According to DFT (PBEsol), a (110)-oriented ZnCo2Si surface (#225) (7.9-Å-thick slab) has a surface energy per unit area of 1.94 J/m2.
According to hybrid DFT (HSE06), a (110)-oriented Zn4La surface (#63) (10.6-Å-thick slab) (remark: doubtful: it includes the strain energy of another functional's geometry) has a surface energy per unit area of 1.02 J/m2.
At the DFT (r2SCAN) level, CuFrCl3 (#15) shows a unit cell dimension a of 7.422 Å, a unit cell dimension b of 12.54 Å and a lattice constant c of 6.186 Å.
According to hybrid DFT (HSE06), a neutral missing La atom (next to 3 Sb and 3 Te) in BiLa6Sb3Te2 (#2) (36-atom supercell, referenced to the pure elements) (remark: doubtful: it includes the strain energy of another functional's geometry) has a formation energy of 3.12 eV.
At the DFT-LDA level, a (0001)-oriented In2Cu3 surface (#164) (5.4-Å-thick slab) shows a vacuum work function of 4.39 eV.
According to rVV10, a sheet of W2Mo3S9Se (Cm) (1 layer) (remark: doubtful) has a hole eff. mass (directional harmonic avg.) of 0.537 m_0.
According to SevenNet-l3i5 (machine-learned potential), Sb substituting for Ge in CaMgGe (P4/nmm) (1 in 8) has an energy of substitution of -0.47 eV.
At the DFT (PBEsol) level, the (010) surface of HfZrN2 (C2/m) (4.7 Å film) shows a surface energy per unit area of 2.82 J/m2.
At the r²SCAN+SOC level, Pd5Cu2Sb (Fmmm) shows a N(E) within ~0.4 eV of EF of 0.482 states/eV per atom.
At the DFT (r2SCAN) level, the (001) surface of Ba2Si (Pnma) (5.0 Å film) shows a surface energy per unit area of 0.34 J/m2.
At the DFT (r2SCAN) level, Se at the Te position (next to 1 Cd and 3 Zn) in Zn7CdS6Te2 (#8) (substitution level 1/4) shows a unit cell dimension a of 13.67 Å, a unit cell dimension b of 7.936 Å, a lattice constant c of 6.498 Å, an average distance from the dopant site to its 4 nearest neighbors of 2.469 Å and a volume change per atom of -1.512 %.
According to HISS, Cs2TeCl4Br2 (I4/mmm) has a theoretical largest Eg near the Fermi energy of 3.294 eV and a theoretical highest occupied to lowest unoccupied eigenvalue gap of 3.294 eV.
According to MACE-MPA-0 (machine-learned potential), Pt5Rh6Ta (#65) (remark: without LO-TO splitting) has an ω_max(Γ) of 196 cm-1.
According to EAM (force field), Co4Fe3 (#139) (remark: without LO-TO splitting) has an ω_max(Γ) of 288 cm-1.
According to DFT-LDA, the (010) surface of BaScAuSe3 (P21/m) (4.1 Å film) (remark: doubtful: it includes the strain energy of another functional's geometry) has a surface energy per unit area of 0.50 J/m2.
At the DFT (r2SCAN) level, neutral O in an interstitial position in GaIn7As6Sb2 (#6) (32-site supercell) shows a theoretical highest occupied to lowest unoccupied eigenvalue gap of 0.000 eV.